Calculations on a (0 0 1) slab of NdCo2In (space group Pmma) with DFT (r2SCAN) yield a surface energy σ of 0.72 J/m^2.